First-principles data

F-terminated amorphous HfO2 (6.7 F nm⁻²), surface F atom (bonded to Hf; accepting an H bond from O; 1.6 Å below the adsorbate-free surface's top heavy atom) beside intact adsorbed MeOH, surface concentration Γ = 0.84 nm⁻²
functional: r2SCAN+rVV10
remark: one small patch, and a learned potential made the glass; the surface is metastable, as it has a lower form; a bond of the surface opens
bond length F-Hf: 1.99 Å
hydrogen-bond length from H to its acceptor (accepted from O): 1.64 Å